Computed values

* second transition structure along the aqueous pathway for H3O⁺-assisted Si–N scission by HF in SiCN modeled as a SiF3-NHSi(CH3)3 cluster, 3 further explicit waters, etchant at 1 mol/L, its parts already together, associative path; at this point: Si-N breaks: ωB97M-V/SMD//B3LYP-D4 WBI of the Si–N bond to the leaving group 0.06, partial charge on the central Si from IAO population analysis 2.19 e, partial charge on the leaving nitrogen from intrinsic atomic orbital analysis -1.00 e
* VC (vanadium carbide) (space group No. 225), cleavage along the (110) plane, with a stepped cut in a cell of 4.14 × 5.86 Å: PBEsol on rescaled r2SCAN geometries (remark: not checked against measurements; may be of another magnetic state; the slab has begun to turn into another phase) relaxed W_sep (two-surface total, lowest-energy r2SCAN geometry found) 4.99 J/m^2
* interstitial Y atom in a-SiO2 with an OH:Si ratio of 1:6, charge +2, Fermi level at mid-gap, mean over cells' lowest sites: HSE06 on r2SCAN geometries (remark: not checked against measurements; the glass is a bond-switching model) solution energy with a gas-phase Y atom as reference -5.19 eV
* NaCl-type AlN with 12.5% Li and 12.5% Ta substitution on the cation sublattice, stress-free, one quasi-random Al36Li6Ta6N48 cell: DFT-r2SCAN (remark: the same calculation in r2SCAN+rVV10 missed its lab check) ΔE vs. wurtzite (B4) 46.3 meV per formula unit
* amorphous oxide with a metal composition of In:Ga:Zn = 4:1:1, O atom (bonded to 3 In; 3.64 Å from the defect) at an O vacancy holding one H (charge -1; as H on metal; the missing O was bonded to 4 In; nearest metals In at 1.8 Å, In at 2.1 Å, In at 2.5 Å, In at 2.5 Å and Ga at 3.4 Å): HSE06 on r2SCAN geometries (remark: such values missed their lab check; a learned potential made the glass; it may ionize in a larger cell; metals trap two of the electrons, and in HSE06 such forms are almost never as stable as charge +1; the sign means little, as η is near 1) ¹⁷O quadrupolar coupling constant C_Q 3.18 MHz
* Si2N2O (disilicon dinitride oxide), silicon recoil atom, sinoite structure, axes c < b < a, bonded to 3 N and 1 O, 200-atom cell at 0 K, kicked along [-1 0.3 -0.33], 23° from pointing at a bonded neighbour, on a line that passes 0.6 Å from the O atom 1.5 Å ahead: r2SCAN molecular dynamics (remark: this method missed its lab check in oxides) Ed (any lasting lattice damage) 31.1 eV, displacement threshold energy Ed for creating a Frenkel pair of any atom 31.1 eV
* bixbyite In2O3 (space group Ia-3), Mo on In's site next to Si on In's site, charge +2, spin 1, on the In site with 6 O at a mean 2.19 Å and the In site with 6 O at a mean 2.19 Å, about C1 symmetry, nucleus: In with 6 O at 2.15 to 2.37 Å, 3.3 Å from the atom with the most spin: r2SCAN on HSE06 geometries (remark: the isotropic part lacks core polarization) ¹¹⁵In isotropic hyperfine constant 243 MHz, b(¹¹⁵In) (A∥ = a + 2b) 1.56 MHz
* wurtzite GaN (space group P63mc), Ge on Ga's site next to interstitial N, net spin 2 μB at charge +2 and 1 μB at charge +1: DFT-r2SCAN (remark: the pair isn't bound at some charges; the carrier changes its orbital on the way; from an extrapolated curve; such barriers missed their lab check, and real ones can be far lower) classical thermal barrier for electron capture from the 1D configuration-coordinate model, starting charge state +2 0.24 eV